Computed values

| compound | space group | system | theory | remark | binding energy of interstitial I to the vacancy (positive if they attract, without zero-point energy) [eV] | binding energy of interstitial I to the vacancy (positive if they attract, with zero-point energy) [eV] |
|---|---|---|---|---|---|---|
| cubic Al3Sc | Pm-3m, No. 221 | one I atom captured by the Al monovacancy, 4 Sc and 8 Al around the iodine atom | r²SCAN | not checked against measurements; the small cell strains the interstitial, raising its energy | 3.99 | 3.99 |